## Na3Au2Br [P4/mmm]
MACE-MPA-0 (machine-learned potential) results
Voigt–Reuss–Hill shear modulus: 11.38 GPa
isotropic Young's modulus in the Voigt–Reuss–Hill (VRH) scheme: 29.36 GPa
elastic stiffness coefficient c$_{11}$: 39.06 GPa
elastic stiffness coefficient c$_{12}$: 11.37 GPa
elastic stiffness coefficient c$_{13}$: 14.98 GPa
elastic stiffness coefficient c$_{33}$: 52.01 GPa

## Pb$_{3}$SrO$_{4}$ [Cmmm, no. 65]
MACE-MPA-0 (machine-learned potential) results
Voigt–Reuss–Hill shear modulus: 37.31 GPa
isotropic Young's modulus in the Voigt–Reuss–Hill (VRH) scheme: 98.21 GPa
highest zone-center phonon frequency of the computed cell: 373.2 cm⁻¹
ν$_{VRH}$: 0.316
longitudinal sound velocity v$_{l}$ (polycrystalline): 3.971 km s⁻¹
polycrystalline shear wave velocity: 2.060 km s⁻¹

## NbPdGa [I4mm]
SevenNet-l3i5 (machine-learned potential) results
Voigt–Reuss–Hill shear modulus: 21.65 GPa
isotropic Young's modulus in the Voigt–Reuss–Hill (VRH) scheme: 61.77 GPa
elastic stiffness coefficient c$_{11}$: 143.4 GPa
elastic stiffness coefficient c$_{12}$: 137.6 GPa
elastic stiffness coefficient c$_{13}$: 129.1 GPa
elastic stiffness coefficient c$_{33}$: 205.7 GPa

## BaLaV$_{2}$O$_{5}$ [P4/mmm, no. 123]
MACE-MPA-0 (machine-learned potential) results
Voigt–Reuss–Hill shear modulus: 44.10 GPa
isotropic Young's modulus in the Voigt–Reuss–Hill (VRH) scheme: 117.5 GPa
elastic stiffness coefficient c$_{11}$: 191.2 GPa
elastic stiffness coefficient c$_{12}$: 141.1 GPa
elastic stiffness coefficient c$_{13}$: 65.45 GPa
elastic stiffness coefficient c$_{33}$: 153.3 GPa

## WPt2Ni [I-4m2]
PET-OMat-S (machine-learned potential) results
Voigt–Reuss–Hill shear modulus: 91.43 GPa
isotropic Young's modulus in the Voigt–Reuss–Hill (VRH) scheme: 245.6 GPa
elastic stiffness coefficient c$_{11}$: 339.7 GPa
elastic stiffness coefficient c$_{12}$: 240.4 GPa
elastic stiffness coefficient c$_{13}$: 207.4 GPa
elastic stiffness coefficient c$_{33}$: 355.1 GPa

## NbSbO$_{5}$ [P4/n, no. 85]
PET-OMat-S (machine-learned potential) results
Voigt–Reuss–Hill shear modulus: 37.40 GPa
isotropic Young's modulus in the Voigt–Reuss–Hill (VRH) scheme: 89.08 GPa
elastic stiffness coefficient c$_{11}$: 108.0 GPa
elastic stiffness coefficient c$_{12}$: 14.86 GPa
elastic stiffness coefficient c$_{13}$: 25.91 GPa
elastic stiffness coefficient c$_{33}$: 83.83 GPa

## Ta2NbN3 [P63/mmc]
PET-MAD-S 1.6 (machine-learned potential) results
Voigt–Reuss–Hill shear modulus: 220.5 GPa
isotropic Young's modulus in the Voigt–Reuss–Hill (VRH) scheme: 524.4 GPa
elastic stiffness coefficient c$_{11}$: 505.0 GPa
elastic stiffness coefficient c$_{12}$: 143.6 GPa
elastic stiffness coefficient c$_{13}$: 161.7 GPa
elastic stiffness coefficient c$_{33}$: 593.0 GPa

## Cd$_{5}$HgSe$_{3}$Te$_{3}$ [P3m1, no. 156]
PBEsol results
Voigt–Reuss–Hill shear modulus: 13.59 GPa
isotropic Young's modulus in the Voigt–Reuss–Hill (VRH) scheme: 37.07 GPa
elastic stiffness coefficient c$_{11}$: 64.44 GPa
elastic stiffness coefficient c$_{12}$: 38.81 GPa
elastic stiffness coefficient c$_{13}$: 31.78 GPa
elastic stiffness coefficient c$_{33}$: 74.77 GPa

## Mg$_{4}$ZnO$_{5}$ [I4/mmm, no. 139]
rigid-ion Morse (force field) results
Voigt–Reuss–Hill shear modulus: 103.0 GPa
isotropic Young's modulus in the Voigt–Reuss–Hill (VRH) scheme: 257.5 GPa
elastic stiffness coefficient c$_{11}$: 311.7 GPa
elastic stiffness coefficient c$_{12}$: 94.80 GPa
elastic stiffness coefficient c$_{13}$: 108.5 GPa
elastic stiffness coefficient c$_{33}$: 300.7 GPa

## stannite Cu2HgGeTe4 [I-42m]
PET-OMAD-S (machine-learned potential) results
Voigt–Reuss–Hill shear modulus: 18.14 GPa
isotropic Young's modulus in the Voigt–Reuss–Hill (VRH) scheme: 48.68 GPa
elastic stiffness coefficient c$_{11}$: 67.20 GPa
elastic stiffness coefficient c$_{12}$: 45.00 GPa
elastic stiffness coefficient c$_{13}$: 43.81 GPa
elastic stiffness coefficient c$_{33}$: 63.51 GPa

## Ag$_{2}$PbTiS$_{2}$Se$_{2}$ [C2, no. 5]
PET-MAD-S 1.6 (machine-learned potential) results
Voigt–Reuss–Hill shear modulus: 9.88 GPa
isotropic Young's modulus in the Voigt–Reuss–Hill (VRH) scheme: 26.88 GPa
ν$_{VRH}$: 0.360
longitudinal sound velocity v$_{l}$ (polycrystalline): 2.781 km s⁻¹
polycrystalline shear wave velocity: 1.301 km s⁻¹
θ$_{D}$ from the mean sound velocity: 149.9 K

## ScIr$_{2}$RhB$_{2}$ [Cmmm, no. 65]
PET-OMat-S (machine-learned potential) results
Voigt–Reuss–Hill shear modulus: 118.2 GPa
isotropic Young's modulus in the Voigt–Reuss–Hill (VRH) scheme: 305.0 GPa
ν$_{VRH}$: 0.291
longitudinal sound velocity v$_{l}$ (polycrystalline): 5.816 km s⁻¹
polycrystalline shear wave velocity: 3.159 km s⁻¹
θ$_{D}$ from the mean sound velocity: 446.9 K